DFT results

Crystal  System  Functional  Remark  Result
gas-phase reaction GeI4 + H2S → GeI3(SH) + HI  -  CCSD(T)//PBE0-D3(BJ)  not checked against measurements; the barrier from the reactants' complex may be much higher  ΔH^‡ at 298 K for one step, referenced to isolated reactants 137.6 kJ mol⁻¹
reaction of MoOCl$_4$ with H$_2$O$_2$ to form MoO(OOH)Cl$_3$ and HCl in the gas phase  -  r2SCAN-D4//ωB97X-D3(BJ)  the same calculation in ωB97M-V missed its lab check on activation energies  298 K activation enthalpy for the singlet channel measured from the separated-reactant asymptote 2.6 kJ mol⁻¹
oxidative-addition channel of the gas-phase Ir(acac)(CO)$_2$ + HI reaction leading to IrH(acac)I(CO)$_2$  acac: acetylacetonate  PBE0-D3(BJ)//ωB97X-D3(BJ)  the same calculation in ωB97M-V missed its lab check on activation energies  298 K activation enthalpy for the singlet channel measured from the separated-reactant asymptote 13.6 kJ mol⁻¹
reaction of SiCl$_4$ with HI to form SiCl$_3$I and HCl in the gas phase  -  r2SCAN-D4//ωB97X-D3(BJ)  the same calculation in ωB97M-V missed its lab check on activation energies  298 K activation enthalpy for the singlet channel measured from the separated-reactant asymptote 161.4 kJ mol⁻¹